At the transition-state theory on HSE06-D3(BJ)//r2SCAN+rVV10 with a CCSD(T) cluster correction level, the etch step (*Ge)2(*GeH)Si(OH) + HF(g) → (*Ge)2(*GeH)SiF + H2O(g) (HF replacing OH) on Si0.5Ge0.5(100) fully covered by OH–Si–Ge–H dimers, with the adsorbates on alternating sides of the row (attack on the 1.66 Å bond of the Si with pre-reaction bonds to O (1.66 Å) and Ge (2.39, 2.39, 2.46 Å), in a cell of 1.22 nm²) (remark: r2SCAN+rVV10 missed its lab check on barriers; one random arrangement of the alloy) shows a decadic logarithm of the barrier-crossing frequency per vacant site in s⁻¹ from the gas at 1 Torr and 25 °C of -10.5, a decadic logarithm of the barrier-crossing frequency per vacant site in s⁻¹ from the gas at 1 Torr and 250 °C of -5.1, a decadic logarithm of the barrier-crossing frequency per vacant site in s⁻¹ from the gas at 1 Torr and 600 °C of -2.2, a common logarithm of the rate coefficient in s⁻¹ for crossing the barrier from the adsorbed state at 25 °C of -9.4, a common logarithm of the rate coefficient in s⁻¹ for crossing the barrier from the adsorbed state at 250 °C of -0.1 and a common logarithm of the rate coefficient in s⁻¹ for crossing the barrier from the adsorbed state at 600 °C of 4.8.
According to transition-state theory on RPBE//r2SCAN+rVV10, the reaction O-H* + SiH2Me2 → O-SiHMe2* + H2 (first ligand exchange) on a-SiO2 surface with an areal OH density of 4.1 × 10¹⁴ cm⁻² (lateral cell size 1.45 nm²) (remark: r2SCAN+rVV10 missed its lab check on barriers; one patch of a glass that a learned potential made) has a log10 of the number of barrier crossings per second per free site from the gas at 1 Torr and 100 °C of -21.9, a log10 of the number of barrier crossings per second per free site from the gas at 1 Torr and 200 °C of -17.0, a log10 of the number of barrier crossings per second per free site from the gas at 1 Torr and 300 °C of -13.7 and a log10 of the number of barrier crossings per second per free site from the gas at 1 Torr and 400 °C of -11.5.
At the transition-state theory on HSE06-D3(BJ)//r2SCAN+rVV10 with a CCSD(T) cluster correction level, the etch step (*Si)3Si• + IF5(g) → (*Si)3SiF + IF4(g) (the dangling bond taking F from IF5) on Si(111), with one F on each top Si atom (1.15 nm² cell) (remark: this method missed its lab check on barriers; semilocal DFT tends to lower or remove radicals' barriers) shows a common logarithm of the reaction frequency per free site in s⁻¹ at 25 °C, gas supplied at 1 Torr of 0.3, a common logarithm of the reaction frequency per free site in s⁻¹ at 250 °C, gas supplied at 1 Torr of 1.0, a common logarithm of the reaction frequency per free site in s⁻¹ at 600 °C, gas supplied at 1 Torr of 1.6, a log10 of the unimolecular rate constant in s⁻¹ at 25 °C, adsorbed state to transition state of 6.6, a log10 of the unimolecular rate constant in s⁻¹ at 250 °C, adsorbed state to transition state of 9.3 and a log10 of the unimolecular rate constant in s⁻¹ at 600 °C, adsorbed state to transition state of 10.8.